DFT results

TiMnTe4 (C2/m), at 8 GPa
functional: optB88-vdW
density of states N(E) averaged over approximately EF ± 0.2 eV: 0.542 states/eV per atom
spin polarization near EF: 17.45 %
largest on-site spin moment: 2.965 μ_B

Zr3TiIn2C2 (P3m1)
functional: PBEsol
elastic modulus C33: 237.1 GPa
elastic modulus C44: 81.82 GPa
Poisson's ratio from the Hill-averaged bulk and shear moduli: 0.216
polycrystalline longitudinal elastic wave velocity vl: 6.001 km s⁻¹
vt (polycrystal): 3.613 km s⁻¹
Debye temperature from elastic constants: 461.5 K